SbB3N4 in Imm2 was studied in PBE+D3(BJ), where its density of states within about 0.2 eV of the Fermi level equals 0.215 states/eV per atom.
GeTe2 in P4_2/mnm was studied in LDA (VWN), where its density of states within about 0.2 eV of the Fermi level equals 0.940 states/eV per atom.
Within revPBE, LaTi3Si4 in Pm (-1.2% biaxial strain in the (010) plane) is found to have a density of states within about 0.2 eV of the Fermi level of 0.581 states/eV per atom.
PtTi in Pm-3m (on the lattice of NiTi) was studied in WC, where its density of states within about 0.2 eV of the Fermi level equals 1.249 states/eV per atom and its mean Fermi velocity equals 4.573 10⁵ m/s.